Q: What does ωB97X-D3(BJ) give for the gas-phase oxidative addition Rh(MeCp) + H2O → RhH(MeCp)(OH)?
A: The Hirshfeld charge of the rhodium atom in the product is 0.33 e.

Task: estimate the ωB97M-V/SMD//B3LYP-D4 with no outer waters result for [WO(OH)(H2O)4]²⁺ in aqueous solution (distorted octahedral, doublet).
Answer: WBI(W–O_oxo) 1.92, WBI(W–OH) 0.88, minimum tungsten–water Wiberg bond index 0.26 and max Wiberg BO for W–aqua bonds 0.45

Q: What does rev-vdW-DF2 give for the reaction Pt(CH3)3(Cp)* + H* → Pt(CH3)3* + CpH* on Si-terminated PtSi(011) (axes b < a < c) (remark: this method missed its lab check; the path may rise further; a much lower path may exist; only an estimate, as no saddle converged)?
A: The barrier height from the separately adsorbed reactants is 1.17 eV.

Task: estimate the harmonic transition-state theory on optB88-vdW//rev-vdW-DF2 result for CH2C(C)C* → CHC(C)C* + H* on Ni(111) (remark: the same calculation in rev-vdW-DF2 missed its lab check on barriers).
Answer: log10(kf/s⁻¹) at 200 °C 2.6, log10(kf/s⁻¹) at 300 °C 4.3, log10(kf/s⁻¹) at 400 °C 5.6 and lg(k_rev/s⁻¹) at 300 °C, site-normalised, unit coverages 8.4

Q: What does RPBE on r²SCAN+rVV10 geometries give for Cs adatom on a free-standing 1T-PtS2 monolayer containing a single top-layer S vacancy (remark: the same calculation in r2SCAN+rVV10 missed its lab check)?
A: The E_ads at the most favorable site, referenced to the isolated atom, positive for binding is 2.55 eV and the transition-state energy relative to the isolated atom, for passage through the sheet is 3.55 eV.

Q: What does r²SCAN+rVV10//rev-vdW-DF2 give for solid Ti(C5H5)2(CH3Se)2 (CH3Se has SMILES C[Se-]) (molecular crystal, space group P41212, 4 formula units per primitive cell) (remark: the same calculation in rev-vdW-DF2 missed its lab check on differences between like compounds)?
A: The electronic sublimation energy (no vibrational corrections) is 127.4 kJ mol⁻¹ and the subl. enthalpy (298 K) is 122.9 kJ mol⁻¹.

Task: estimate the BEEF-vdW on rev-vdW-DF2 geometries result for an ordered monolayer of the sulfonic acid C12H26O3S (R-SO3H → RSO3* + H*, R = dodecyl, H* on a surface anion) on pristine (111) face of Cu2O (remark: not checked against measurements; a non-stoichiometric surface may be more stable; a small difference, which magnifies errors; at one density or more, not every molecule is bonded to the surface; at one density or more, protons moved, so the layer isn't quite the equation's product; at one density or more, includes a rearrangement of the surface).
Answer: differential reaction energy per molecule from 3.23 to 4.84 molecules/nm² (negative = favorable) -0.5 eV

Q: What does r²SCAN+rVV10//rev-vdW-DF2 give for the elementary step *Ni(tmeda)Cl2 + *Al(CH3)2 → *Ni(tmeda)Cl + *Al(CH3)2Cl on NiAl(110) (Al/Ni-terminated) (tmeda: tetramethylethylenediamine) (remark: this method puts whole depositions too far uphill)?
A: The ΔE of reaction with adsorbates at infinite separation is -0.75 eV.

Q: What does rev-vdW-DF2 give for the dissociation of adsorbed HCN into adsorbed CN and H on the Al/Rh-terminated RhAl(110) surface?
A: The dTS(C-H), breaking bond is 1.38 angstrom, the magnitude of the imaginary frequency at the transition state in the rigid-slab approximation is 451 cm-1, the net charge on the adsorbate at the saddle point (Bader partitioning) is -0.51 e and the ZPVE correction to the forward barrier height is -0.15 eV.

Q: What does LAK on r²SCAN geometries give for an O atom (bonded to 3 In and 1 Zn at 2.08 to 2.45 Å) in amorphous oxide with a metal composition of In:Ga:Zn = 2:1:1 (defect-free, quenched sample 6) (remark: such values missed their lab check; a learned potential made the glass)?
A: The nuclear quadrupole coupling constant C_Q of ¹⁷O is 4.18 MHz.

Q: What does r²SCAN give for a Ga atom (bonded to 5 O at 1.93 to 1.99 Å) in amorphous In-Ga-Zn oxide (In:Ga:Zn = 4:1:1) (defect-free, quenched sample 1) (remark: such values missed their lab check; a learned potential made the glass)?
A: The ⁷¹Ga quadrupolar coupling constant C_Q is 16.8 MHz and the asymmetry parameter of the nuclear quadrupole interaction is 0.55.

Q: What does r²SCAN+rVV10 give for aniline adsorbed on amorphous Al2O3 with a surface F density of 7.2 nm⁻² (1.11 nm² cell) (remark: not checked against measurements; includes a rearrangement of the surface; one patch of a glass that a learned potential made; the slab has a lower form)?
A: The molecular ΔE_ads (negative for binding) is -2.01 eV.

Q: What does DD-PBE0 give for amorphous gallium zinc oxide (5:1 Ga:Zn) with one O replaced by F (at an O site originally bonded to Ga at 1.87 Å, Ga at 1.93 Å, Ga at 1.95 Å) (remark: a learned potential made the glass; not checked against measurements; one site in one model; includes a lasting rearrangement of the glass)?
A: The Ec − ε(+1/−1) is 0.46 eV.

Task: estimate the LAK ΔSCF on r²SCAN geometries result for an N atom (bonded to 6 Ti at 2.01 to 2.13 Å; 3.0 Å from the defect's centre; 4.2 Å into the electrode from the electrode's outer plane) at an N vacancy (4.2 Å into the electrode from the electrode's outer plane) in a stack of amorphous SiO2 between TiN(001) electrodes with 1.7 more O per nm² (remark: atoms' shifts narrowly missed their lab check; one small model of the interface).
Answer: N 1s chemical shift relative to the same atom in the absence of the defect 0.10 eV

Task: estimate the LDA on rescaled PBEsol geometries result for a (20-21) slab of Ru (elemental ruthenium) [P63/mmc, no. 194] (unreconstructed, terrace ending in a close pair of planes, vicinal to (10-10), lowest-energy edge termination in PBEsol, whose least coordinated atom is Ru with 8 neighbours) (remark: not checked against measurements).
Answer: surface energy σ 3.64 J/m2

Q: What does ωB97M-V//r²SCAN+rVV10 give for the reaction PH3(g) + H* → PH2* + H2(g) (exchange with a surface group; the two bonds swap partners) at a surface Si atom at a step's edge on H-terminated Si(001)-(2×1) with nonrebonded SB steps (4.73 nm² cell) (remark: not checked against measurements)?
A: The activation energy from the adsorbed state is 2.62 eV, the ETS relative to separated reactants is 2.35 eV, the activation energy of the reverse reaction starting from the adsorbed products is 2.47 eV and the energetic span δE, max(Ej − Ei) with state j after state i, desorption included is 2.62 eV.

Q: What does r²SCAN+rVV10 give for Si2H6 on bare θ-TaN(0001) with an Ta outermost layer (coverage 1.12 per nm², reacted: split into 2 × SiH3 (on Ta), 1 Si-Si bond opened) (remark: this method missed its lab check; the surface is metastable, as it has a lower form; other products may be lower)?
A: The energy change on reactive adsorption of the gas-phase molecule (negative if exothermic) is -6.02 eV.

Q: What does PBEsol give for the step along [1-10] on the (110) surface of RuAl [Pm-3m] (unreconstructed, one layer high, from the vicinal (4 4 -1) surface with terraces 11.9 Å wide, lowest-energy edge termination in PBEsol at midway chemical potentials, whose least coordinated atom is Al with 7 neighbours, with 0.5 more Al atoms per period than the crystal and its terraces would have, for the Al atom with 13 neighbours within 3.09 Å)?
A: The outward displacement from the bulk position normal to the vicinal surface is 0.02 angstrom and the average bond length change relative to bulk is -0.2 %.

Q: What does r²SCAN+rVV10 give for the reaction Hf* + CH3CN(g) → Hf(CH3CN)* at a top Hf atom (originally bonded to 4 O and 3 Cl) on chlorinated m-HfO2(-111), Cl areal density 9.2 × 10¹⁴ cm⁻² (1.31 nm² cell) (remark: not checked against measurements; includes the strain of a crowded layer; may include a rearrangement of the surface)?
A: The reaction energy of the ligand uptake step is -1.33 eV.

Task: estimate the PBEsol result for InP (indium monophosphide) [F-43m, no. 216] (under a constant hydrostatic tension of 2 GPa, in shear on (111) along [11-2], other stresses relaxed, stress and strain counted from the hydrostatic state).
Answer: Cauchy shear stress at 42% shear strain 4.16 GPa

Q: What does LAK + Boltzmann transport with a constant relaxation time give for CoPdP [P4/nmm, no. 129] (r2SCAN structure) (remark: the same calculation in r2SCAN missed its lab check on Hall coefficients for a constant mean free path; the mean Hall coefficient's sign depends on the scattering that is assumed)?
A: The ordinary RH at 295 K (H ∥ a, low-field limit, negative if electron-like) is 6.15 ×10⁻¹⁰ m³/C, the ordinary Hall resistivity per unit field ρH/B at 295 K for weak B along c (negative for electron-like conduction) is -3.21 ×10⁻¹⁰ m³/C and the orientationally averaged weak-field ordinary Hall coefficient at 295 K is 3.03 ×10⁻¹⁰ m³/C.

Q: What does optB88-vdW//rev-vdW-DF2 give for the reaction Ir(Me-amd)* → Ir* + Me-amd* on Si-terminated IrSi(011) (axes b < a < c) (Me-amd: N,N'-dimethylacetamidinate) (remark: this method puts whole depositions too far uphill)?
A: The ΔE of reaction with adsorbates at infinite separation is 0.27 eV.

Task: estimate the transition-state theory on optB88-vdW//r²SCAN+rVV10 (no better than guessing on published processes) result for the initial uptake of HfCl4 after the inhibitor (dimethylamino)trimethylsilane (100 Pa; a full layer wherever it stays) on bare W(110) versus amorphous Si3N4 with surface densities of 4.3 nm⁻² NH2 and 4.3 nm⁻² NH (precursor at 10 Pa) (remark: r2SCAN+rVV10 missed its lab check on sticking probabilities; first steps on ideal surfaces, not a film's selectivity; one patch of a glass that a learned potential made; the limits are for a further step that takes 1 s or no time; the slab has a lower form; this approach missed its lab check on selectivity; uptake on Si3N4 may be too high; uptake on W(110) is rough).
Answer: lower estimate of log10 of the relative uptake rate, W(110) vs. Si3N4, at T = 350 °C -6.6 and upper limit of log10 of the uptake rate on W(110) over that on Si3N4 at 350 °C -5.3

Q: What does r²SCAN+rVV10 give for a bilayer of α-In2Se3 (fourfold side down) on α-In2Se3 (fourfold side up) midway between AcBbA BcCaB and AcBbA CaAbC stacking (sites lettered from the bottom, anions in capitals, doped by two symmetric gates, carriers at 300 K, atoms held fixed) (remark: not checked against measurements)?
A: The electronic free energy relative to AcBbA BcCaB stacking with 3×10¹³ electrons per cm² is 19.72 meV per unit cell.